| Compound | System | Functional | Remark | Result |
|---|---|---|---|---|
| an O vacancy near the interface of SiO2 on Ge(001) | 0.4 Å into the Ge from interface 2, at a site bonded to 2 Ge | DFT (r2SCAN) | one site in one model; one charge is only metastable; the same calculation in HSE06 missed its lab check | ε(0/-1) − E_VBM, Ge 1.47 eV; ε(0/-2) − E_VBM, Ge 0.85 eV |
| Si vacancy near the interface of coherently strained Ge on Si(001) | site with 4 bonded Si neighbours, 7.5 Å into Si from interface 1 | TASK | one site in one model; one charge is only metastable; the same calculation in HSE06 missed its lab check | ε(0/-1) − E_VBM, Ge -0.31 eV; ε(-1/-2) − E_VBM, Ge -0.27 eV |
| hydrogen–oxygen-vacancy complex in the vicinity of the Ge(001)–HfO₂ interface | 0.4 Å deep in a-HfO₂ from interface 1 (top (001) surface of Ge) | HISS | one site in one model; the passivant doesn't stay bonded at the defect; includes a wider rearrangement of the stack; the same calculation in HSE06 missed its lab check | ε(+3/+1) − E_VBM, Ge 0.25 eV |
| H interstitial close to the Ge(001)/Al₂O₃ interface | 0.3 Å into the Ge from interface 2, the lower (001) face of Ge against Al2O3, bonded to 1 O at charge +1, bonded to 1 O at charge -1 | TASK | one site in one model; the H stays a proton, with its electrons on the stack's own atoms; its depth differs with its charge; the same calculation in HSE06 missed its lab check | ε(+1/-1) − E_VBM, Ge 0.19 eV |
| H interstitial close to the Ge(110)/GeO₂ interface | 1.8 Å inside a-GeO₂ from interface 2, O coordination number 1 (q = +1) and 1 (q = -1) | HISS | one site in one model; one charge is only metastable; the H stays a proton, with its electrons on the stack's own atoms; its depth differs with its charge; the same calculation in HSE06 missed its lab check | ε(+1/0) − E_VBM, Ge 1.19 eV; ε(+1/-1) − E_VBM, Ge 0.98 eV |